With r2SCAN + SOC, we obtain for VFe2Ni5 (Fmm2) an anisotropy constant K of 0.17 MJ/m³, a magneto-crystalline anisotropy energy E_MCA of 0.012 meV per magnetic atom, an anisotropy field of 0.48 T, a magnetic hardness parameter κ of 0.53 and an upper bound on (BH)_max of 153 kJ/m³.
With r2SCAN + SOC, we obtain for Tl2MnCl2F2 (I4/mmm) an anisotropy constant K of 0.0064 MJ/m³ and a magneto-crystalline anisotropy energy E_MCA of 0.0059 meV per magnetic atom.
Calculations on RbFe(SeO3)(SeO4) (R-3m) with r2SCAN + SOC yield an anisotropy constant K of 0.0084 MJ/m³ and a magneto-crystalline anisotropy energy E_MCA of 0.0091 meV per magnetic atom.
Calculations on Ni₉CuAl₂ (P4/mmm) with r2SCAN + SOC yield an anisotropy constant K of -0.16 MJ/m³ and a magneto-crystalline anisotropy energy E_MCA of -0.015 meV per magnetic atom.
Calculations on Mn₂RuRh₉ (P4/mmm) with r2SCAN + SOC yield an anisotropy constant K of -0.65 MJ/m³ and a magneto-crystalline anisotropy energy E_MCA of -0.33 meV per magnetic atom.
Calculations on MnPd₄Al₅ (P4/mmm) with r2SCAN + SOC yield an anisotropy constant K of -0.053 MJ/m³ and a magneto-crystalline anisotropy energy E_MCA of -0.047 meV per magnetic atom.
With r2SCAN + SOC, we obtain for Fe₂Ni (Cmcm) an anisotropy constant K of 0.19 MJ/m³, a magneto-crystalline anisotropy energy E_MCA of 0.014 meV per magnetic atom, an anisotropy field of 0.22 T, a magnetic hardness parameter κ of 0.23 and an upper bound on (BH)_max of 350 kJ/m³.
Calculations on FeCoPdPt (I4̄m2) with r2SCAN + SOC yield an anisotropy constant K of 8.18 MJ/m³, a magneto-crystalline anisotropy energy E_MCA of 1.4 meV per magnetic atom, an anisotropy field of 16 T, a magnetic hardness parameter κ of 2.48 and an upper bound on (BH)_max of 333 kJ/m³.
Calculations on Ti₆ZnIn (P4/mmm) with r2SCAN + SOC yield an anisotropy constant K of -0.012 MJ/m³ and a magneto-crystalline anisotropy energy E_MCA of -0.0025 meV per magnetic atom.
Calculations on LaFe2Si2 (I4/mmm) with r2SCAN + SOC yield an anisotropy constant K of 0.097 MJ/m³ and a magneto-crystalline anisotropy energy E_MCA of 0.026 meV per magnetic atom.
With r2SCAN + SOC, we obtain for HfNbMn₄ (P3̄m1) an anisotropy constant K of 0.38 MJ/m³ and a magneto-crystalline anisotropy energy E_MCA of 0.054 meV per magnetic atom.
Calculations on RbK₂GdV₂O₈ (P3̄m1) with r2SCAN + SOC yield an anisotropy constant K of -0.022 MJ/m³ and a magneto-crystalline anisotropy energy E_MCA of -0.033 meV per magnetic atom.
With r2SCAN + SOC, we obtain for TiFeAl₅ (P4/mmm) an anisotropy constant K of -0.15 MJ/m³ and a magneto-crystalline anisotropy energy E_MCA of -0.10 meV per magnetic atom.
Calculations on MnSnSb (Fmmm) with r2SCAN + SOC yield an anisotropy constant K of 1.97 MJ/m³ and a magneto-crystalline anisotropy energy E_MCA of 0.80 meV per magnetic atom.
Calculations on Ti2Co7 (Fmmm) with r2SCAN + SOC yield an anisotropy constant K of 1.17 MJ/m³, a magneto-crystalline anisotropy energy E_MCA of 0.11 meV per magnetic atom, an anisotropy field of 2.9 T, a magnetic hardness parameter κ of 1.19 and an upper bound on (BH)_max of 207 kJ/m³.
Calculations on V₃NiIr₂ (Cmmm) with r2SCAN + SOC yield an anisotropy constant K of 0.22 MJ/m³ and a magneto-crystalline anisotropy energy E_MCA of 0.053 meV per magnetic atom.
With r2SCAN + SOC, we obtain for V₄MoFe (P4/mmm) an anisotropy constant K of -0.053 MJ/m³ and a magneto-crystalline anisotropy energy E_MCA of -0.0088 meV per magnetic atom.
With r2SCAN + SOC, we obtain for NbV₂Ir₃ (P4/mmm) an anisotropy constant K of 1.41 MJ/m³, a magneto-crystalline anisotropy energy E_MCA of 0.38 meV per magnetic atom, an anisotropy field of 16 T, a magnetic hardness parameter κ of 5.91 and an upper bound on (BH)_max of 10 kJ/m³.
With r2SCAN + SOC, we obtain for CrPd₅S (P4/mmm) an anisotropy constant K of 1.03 MJ/m³ and a magneto-crystalline anisotropy energy E_MCA of 0.68 meV per magnetic atom.
With r2SCAN + SOC, we obtain for Li3GdAs2 (P-3m1) an anisotropy constant K of -0.56 MJ/m³ and a magneto-crystalline anisotropy energy E_MCA of -0.37 meV per magnetic atom.
With r2SCAN + SOC, we obtain for Ta5CrMn4 (P4/mmm) an anisotropy constant K of 0.090 MJ/m³ and a magneto-crystalline anisotropy energy E_MCA of 0.080 meV per magnetic atom.
With r2SCAN + SOC, we obtain for AgAuCr2Se4 (P-6m2) an anisotropy constant K of -0.28 MJ/m³ and a magneto-crystalline anisotropy energy E_MCA of -0.16 meV per magnetic atom.
With r2SCAN + SOC, we obtain for YFe₃ (P6₃/mmc) an anisotropy constant K of -0.44 MJ/m³ and a magneto-crystalline anisotropy energy E_MCA of -0.058 meV per magnetic atom.
Calculations on Hf₃Co₂Zn₃ (P6̄2m) with r2SCAN + SOC yield an anisotropy constant K of -0.64 MJ/m³ and a magneto-crystalline anisotropy energy E_MCA of -0.26 meV per magnetic atom.